Simulation summary

Crystal	Space group	Theory	mh* (∥ a) [m0]	Hole effective mass along the c axis [m0]	Hole effective mass along the b axis [m0]
Tl2Cu2SnS4	Ibam	r2SCAN	0.47	0.80	3.0